First-principles data

formula & symmetry & case & functional & remark & result \\
\hline
surface vacancy V_Sc on L1_2-structured Al$_{3}$Sc(211) with both Al and Sc in the top layer & - & unreconstructed surface, lowest-energy termination & DFT (PBEsol) & the same calculation in r2SCAN missed its lab check on pure metals' adatoms & activation energy for migration along [01$\bar{1}$] 2.04 eV; diffusion activation energy Q = E$_{f}$ + E$_{m}$ along [01$\bar{1}$], stoichiometric crystal at 300 °C 2.61 eV; migration energy in the [01$\bar{1}$] direction referenced to the lowest metastable state on the path 1.20 eV \\
RuAl & Pm-3m & Al migration by the vacancy mechanism, self-diffusion & optB86b-vdW on r2SCAN geometries & not checked against measurements; a structure wasn't relaxed in its final electronic state; activation energies built on it missed their lab check & 3D migration barrier 2.97 eV \\
AlNi & Pm$\bar{3}$m & vacancy-mediated migration of tungsten, on the Al sublattice, in a pair with one Al vacancy & PBEsol on r2SCAN geometries & not checked against measurements; activation energies built on it missed their lab check & 3D migration barrier 2.68 eV; energy of the highest solute–vacancy exchange transition state above the lowest-energy solute–vacancy pair 2.68 eV \\
NbN & P$\bar{6}$m2 & vacancy-mediated migration of copper, on the Nb sublattice, in a pair with one Nb vacancy & PBEsol on r2SCAN geometries & not checked against measurements; activation energies built on it missed their lab check & in-plane migration barrier, (001) plane 2.39 eV; upper bound on the 3D migration barrier 3.69 eV; energy of the highest solute–vacancy exchange transition state above the lowest-energy solute–vacancy pair 0.87 eV \\
Ti$_{5}$Si$_{3}$ & P6$_{3}$/mcm & vacancy-mediated migration of nickel, on the Ti sublattice, in a pair with one Ti vacancy & PBEsol on r2SCAN geometries & not checked against measurements; a lower electronic state may exist; activation energies built on it missed their lab check & diffusion barrier along [001] 2.49 eV; energy of the highest solute–vacancy exchange transition state above the lowest-energy solute–vacancy pair 1.82 eV \\
diffusion of the interstitial H along the Σ5 (310)[001] symmetric tilt grain boundary in rock-salt TiN & - & - & r2SCAN meta-GGA & not checked against measurements & migration energy barrier in the [001] direction 1.34 eV; migration energy barrier in the [1$\bar{3}$0] direction 1.72 eV; migration barrier along the easiest direction, referenced to bulk 1.05 eV; migration barrier in the easiest direction minus the bulk's, plus the segregation energy -1.51 eV \\
α-quartz SiO$_{2}$ & - & interstitial gallium ($\mathrm{Ga_{i}}$) diffusion, path: the lowest for long-range travel along one line, charge +1 & HSE06 hybrid DFT & not checked against measurements & E$_{mig}$ 0.04 eV; ΔV$_{m}$ (> 0 if the migration barrier rises under compression) 0.2 Å³; slope of migration energy vs. tensile biaxial strain in the (001) plane -3 meV/%; lower limit over orientations of the slope of hopping barrier versus tensile strain, uniaxial loading along [100] -34 meV/%; upper limit over orientations of the slope of hopping barrier versus tensile strain, uniaxial loading along [100] 22 meV/% \\
Cu & Fm$\bar{3}$m & vacancy-assisted diffusion of substitutional germanium on copper sites, path: the lowest for long-range travel & DFT (PBEsol) & - & E$_{mig}$ 0.82 eV \\
W$_{2}$C & P$\bar{3}$1m & vacancy-mediated migration of nickel, on the W sublattice, in a pair with one W vacancy & optB86b-vdW on r2SCAN geometries & not checked against measurements; activation energies built on it missed their lab check & in-plane migration barrier, (001) plane 2.68 eV; upper bound on the 3D migration barrier 2.70 eV; energy of the highest solute–vacancy exchange transition state above the lowest-energy solute–vacancy pair 1.24 eV \\
NiSi & Pnma & vacancy-mediated migration of ruthenium, substitutional on the Ni site, paired with a Ni vacancy, b < a < c setting & PBEsol on r2SCAN geometries & not checked against measurements; activation energies built on it missed their lab check & diffusion barrier along [100] 2.74 eV; upper bound on the 3D migration barrier 2.91 eV; energy of the highest solute–vacancy exchange transition state above the lowest-energy solute–vacancy pair 2.91 eV \\
Si2N2O & Cmc21 & Ru migration by the interstitial mechanism, path: the lowest for long-range travel along one line, charge +1 & DFT (PBEsol) & not checked against measurements & E$_{mig}$ 0.59 eV \\
β-Si$_{3}$N$_{4}$ & P6$_{3}$/m & interstitial gold ($\mathrm{Au_{i}}$) diffusion, path: the lowest for long-range travel along one line, charge -1 & HSE06 hybrid DFT & not checked against measurements & E$_{mig}$ 0.17 eV; ΔV$_{m}$ (> 0 if the migration barrier rises under compression) -0.2 Å³; slope of migration energy vs. tensile biaxial strain in the (001) plane -8 meV/%; strain derivative of the migration barrier for uniaxial stress along [100] (tensile strain positive) -2 meV/% \\
isolated La adatom on C15-type Al$_{2}$La(331) with La termination & - & unreconstructed surface, lowest-energy termination & RPBE & the same calculation in r2SCAN missed its lab check on pure metals' adatoms; its lowest form is La on Al's site plus Al adatom; a lower path may exist; uses lower magnetic states in which it wasn't relaxed; this ideal face wouldn't be stable in equilibrium & hopping barrier across [$\bar{1}$10] 1.61 eV; E$_{TS}$ − E(unreconstructed defect) for migration across [$\bar{1}$10] 1.59 eV \\
the Si vacancy on Pd/Si-terminated Fe2P-type Pd2Si(10-10) & - & ideal cut, lowest-energy termination & r2SCAN meta-GGA & this method missed its lab check on pure metals' adatoms; the crystal distorts easily, so it may depend on the cell & activation energy for migration along [001] 1.42 eV; diffusion activation energy Q = E$_{f}$ + E$_{m}$ along [001], stoichiometric crystal at 300 °C 2.00 eV \\
Mo$_{2}$C & Pbcn & interstitial aluminum ($\mathrm{Al_{i}}$) diffusion, cell edges ordered a < c < b & r2SCAN meta-GGA & not checked against measurements & diffusion barrier along [001] 1.02 eV; 3D migration barrier 1.66 eV; formation energy of the highest transition state for Al migration, referenced to bulk Al 5.50 eV \\
4H-SiC & - & interstitial argon ($\mathrm{Ar_{i}}$) diffusion, path: the lowest for long-range travel within one plane, charge 0 & DFT (PBEsol) & not checked against measurements & E$_{mig}$ 1.98 eV; ΔV$_{m}$ (> 0 if the migration barrier rises under compression) 2.5 Å³; slope of migration energy vs. tensile biaxial strain in the (001) plane -135 meV/%; lower limit over orientations of the slope of hopping barrier versus tensile strain, uniaxial loading along [100] -63 meV/%; upper limit over orientations of the slope of hopping barrier versus tensile strain, uniaxial loading along [100] -32 meV/% \\
Al2Ca & Fd-3m & interstitial Al & RPBE & the same calculation in r2SCAN missed its lab check on diffusion in compounds & E$_{mig}$ 0.09 eV; Q (formation plus migration), stoichiometric crystal at 300 °C 2.85 eV; diffusion barrier with the lowest metastable state along the pathway as the energy zero 0.02 eV \\
TiSi$_{2}$ & Cmcm & paired Ti and Si vacancies & DFT (PBEsol) & the same calculation in r2SCAN missed its lab check on diffusion in compounds; a lower path may exist & migration barrier along the a axis 2.16 eV; E$_{a}$ for diffusion ∥ a, including the formation energy, stoichiometric material at 300 °C 4.36 eV; migration barrier along b 3.07 eV; E$_{f}$ + E$_{m}$ for diffusion along [010], stoichiometric crystal at 300 °C 5.27 eV; migration energy along the c axis 2.17 eV; c-axis diffusion activation energy Q, E$_{f}$ + E$_{m}$, stoichiometric composition at 300 °C 4.37 eV \\
vacancy on the hcp Ru(11$\bar{2}$1) surface & - & supercell enlarged to 140 sites, unreconstructed & DFT (PBEsol) & the same calculation in r2SCAN missed its lab check on pure metals' adatoms; this ideal face wouldn't be stable in equilibrium & activation energy for migration along [1$\bar{1}$0] 1.36 eV; hopping barrier across [1$\bar{1}$0] 1.36 eV \\
Si surface vacancy on CuAl$_{2}$-structured Hf$_{2}$Si(211) with mixed Hf–Si termination & - & unreconstructed surface, lowest-energy termination & RPBE & the same calculation in r2SCAN missed its lab check on pure metals' adatoms; this ideal face wouldn't be stable in equilibrium & activation energy for migration along [$\bar{1}$11] 2.15 eV; diffusion activation energy Q = E$_{f}$ + E$_{m}$ along [$\bar{1}$11], stoichiometric crystal at 300 °C 3.09 eV \\
Al & Fm$\bar{3}$m & vacancy-assisted diffusion of substitutional zinc on aluminum sites, path: the lowest for long-range travel & DFT (PBEsol) & - & E$_{mig}$ 0.56 eV \\
zinc-blende SiGe & F-43m & He migration by the interstitial mechanism, an ordered alloy, path: the lowest for long-range travel, charge 0 & DFT (PBEsol) & not checked against measurements & E$_{mig}$ 0.65 eV \\
the Al adatom on Al/Sc-terminated C15 Al2Sc(110) & - & ideal cut, lowest-energy termination & DFT (PBEsol) & the same calculation in r2SCAN missed its lab check on pure metals' adatoms; this ideal face wouldn't be stable in equilibrium & activation energy for migration along [$\bar{1}$10] 1.64 eV \\
Pt2Al3 & P-3m1 & Pt vacancy & r2SCAN meta-GGA & this method missed its lab check on diffusion in compounds; a lower path may exist & migration energy along the c axis 3.07 eV; c-axis diffusion activation energy Q, E$_{f}$ + E$_{m}$, stoichiometric composition at 300 °C 4.70 eV \\
Si adatom on the Si-terminated (021) surface of C49 ZrSi$_{2}$ & - & top atoms rearranged into the most stable geometry found in the bulk-terminated surface cell & RPBE & the same calculation in r2SCAN missed its lab check on pure metals' adatoms; a lower path may exist; uses lower magnetic states in which it wasn't relaxed & hopping barrier across [100] 0.89 eV; E$_{a}$ of diffusion ⊥ [100], formation energy included, stoichiometric crystal at 300 °C 1.10 eV \\
monoclinic HfO$_{2}$ & P2$_{1}$/c & interstitial indium ($\mathrm{In_{i}}$) diffusion, path: the lowest for long-range travel within one plane, charge +1 & DFT (PBEsol) & not checked against measurements & E$_{mig}$ 2.11 eV \\
WSi2 & I4/mmm & In migration by the vacancy mechanism, on Si's site, paired with a vacancy of Si & r2SCAN meta-GGA & not checked against measurements; activation energies built on it missed their lab check & in-plane migration barrier, (001) plane 0.89 eV; upper bound on the 3D migration barrier 1.79 eV; energy of the highest solute–vacancy exchange transition state above the lowest-energy solute–vacancy pair 0.53 eV \\
La adatom on LaSi$_{2}$(112) (ThSi$_{2}$-type, Si-terminated) & - & unreconstructed surface, lowest-energy termination & DFT (PBEsol) & the same calculation in r2SCAN missed its lab check on pure metals' adatoms; this ideal face wouldn't be stable in equilibrium & hopping barrier across [$\bar{1}$10] 1.14 eV; E$_{a}$ of diffusion ⊥ [$\bar{1}$10], formation energy included, stoichiometric crystal at 300 °C 4.28 eV \\
hexagonal La2O3 & P-3m1 & N migration by the interstitial mechanism, path: the lowest for long-range travel within one plane, charge +3 & DFT (PBEsol) & not checked against measurements & E$_{mig}$ 0.49 eV; ΔV$_{m}$ (> 0 if the migration barrier rises under compression) 1.9 Å³; slope of migration energy vs. tensile biaxial strain in the (001) plane 21 meV/%; lower limit over orientations of the slope of hopping barrier versus tensile strain, uniaxial loading along [100] -4 meV/%; upper limit over orientations of the slope of hopping barrier versus tensile strain, uniaxial loading along [100] 13 meV/% \\
c-BN & - & interstitial hydrogen ($\mathrm{H_{i}}$) diffusion, path: the lowest for long-range travel, charge +1 & DFT (PBEsol) & not checked against measurements & E$_{mig}$ 0.18 eV; ΔV$_{m}$ (> 0 if the migration barrier rises under compression) -1.4 Å³; lowest slope of migration energy vs. tensile biaxial strain in the (001) plane among hop orientations 37 meV/%; strain derivative of the migration barrier for biaxial strain in the (001) plane (tensile positive), maximum over orientations 85 meV/%; lower limit over orientations of the slope of hopping barrier versus tensile strain, uniaxial loading along [110] 19 meV/%; upper limit over orientations of the slope of hopping barrier versus tensile strain, uniaxial loading along [110] 58 meV/% \\
C-type Y$_{2}$O$_{3}$ & - & vacancy-assisted diffusion of substitutional aluminum on yttrium sites, path: the lowest for long-range travel, charge -3 & r2SCAN meta-GGA & not checked against measurements & E$_{mig}$ 2.24 eV \\
Zr surface vacancy on CrB-structured ZrAl(111) with mixed Al–Zr termination & - & unreconstructed surface, lowest-energy termination & DFT (PBEsol) & the same calculation in r2SCAN missed its lab check on pure metals' adatoms; its lowest form is Al vacancy plus Al on Zr's site & activation energy for migration along [10$\bar{1}$] 1.76 eV; diffusion activation energy Q = E$_{f}$ + E$_{m}$ along [10$\bar{1}$], stoichiometric crystal at 300 °C 2.53 eV; migration energy in the [10$\bar{1}$] direction referenced to the lowest metastable state on the path 1.43 eV \\